Calculated properties

[DFT (r2SCAN)] Sc₃Si₂ (P6₃mc, No. 186): magnetic moment = 0.0 μB per atom